Si5GeC6 in P31m, trigonal by PBEsol → theoretical density 3.727 g cm⁻³, mean nearest-neighbor separation 1.890 Å, length of lattice vector a 5.368 Å, unit-cell parameter c 5.092 Å, avg. distance from Si to its 4 NNs 1.889 Å, avg. distance from Ge to its 4 NNs 1.970 Å